Simulation summary

monoclinic (P21/c) HfO2 with Ce on 3.12% of the cation sites, stress-free, one quasi-random Hf31CeO64 cell
functional: r2SCAN+rVV10
remark: not checked against measurements
bulk modulus (Voigt–Reuss–Hill average): 185 GPa
isotropic aggregate shear modulus, (G_V + G_R)/2: 101 GPa

Y,Ge-codoped polar orthorhombic (Pca2_1) Hf0.5Zr0.5O2 with Y on 12.5% and Ge on 6.25% of the cation sites and compensating vacancies on 3.12% of the O sites, stress-free, one quasi-random Hf13Zr13Y4Ge2O62 cell
functional: r²SCAN
remark: not checked against measurements
bulk modulus (Voigt–Reuss–Hill average): 184 GPa
isotropic aggregate shear modulus, (G_V + G_R)/2: 86 GPa

polar orthorhombic (Pca21) ZrO2 with Mg on 9.38% of the cation sites and compensating vacancies on 4.69% of the O sites, stress-free, one quasi-random Zr29Mg3O61 cell
functional: r2SCAN+rVV10
remark: not checked against measurements; a more distorted form of the stress-free polar phase is lower
bulk modulus (Voigt–Reuss–Hill average): 185 GPa
isotropic aggregate shear modulus, (G_V + G_R)/2: 84 GPa

polar orthorhombic (Pca21) ZrO2 with Sm on 18.8% of the cation sites and compensating vacancies on 4.69% of the O sites, stress-free, one quasi-random Zr26Sm6O61 cell
functional: GGA-PBEsol
remark: not checked against measurements; the polar phase is strongly distorted
bulk modulus (Voigt–Reuss–Hill average): 186 GPa
isotropic aggregate shear modulus, (G_V + G_R)/2: 77 GPa

Zn-doped polar orthorhombic HfO2 (Pca2₁) with Zn on 9.38% of cation sites and charge-compensating vacancies on 4.69% of O sites, stress-free, one quasi-random Hf29Zn3O61 cell
functional: r²SCAN
remark: not checked against measurements
bulk modulus (Voigt–Reuss–Hill average): 199 GPa
isotropic aggregate shear modulus, (G_V + G_R)/2: 91 GPa

monoclinic P21/c ZrO2 with 3.12% Ge substitution on the cation sublattice and 1.56% uncompensated vacancies on the O sublattice, stress-free, one quasi-random Zr31GeO63 cell
functional: r2SCAN+rVV10
remark: not checked against measurements
bulk modulus (Voigt–Reuss–Hill average): 159 GPa
isotropic aggregate shear modulus, (G_V + G_R)/2: 87 GPa

polar orthorhombic ZrO2 (space group Pca2_1) with 6.25% of the cations replaced by Ga and 6.25% by Nb, stress-free, one quasi-random Zr28Ga2Nb2O64 cell
functional: HSE
remark: not checked against measurements
bulk modulus (Voigt–Reuss–Hill average): 177 GPa
isotropic aggregate shear modulus, (G_V + G_R)/2: 94 GPa

HfO2:Si in the polar orthorhombic phase at 12.5% cation substitution, the dopants filling adjacent (100) cation planes in turn, stress-free, Hf28Si4O64 cell
functional: HSE
remark: not checked against measurements
bulk modulus (Voigt–Reuss–Hill average): 206 GPa
isotropic aggregate shear modulus, (G_V + G_R)/2: 101 GPa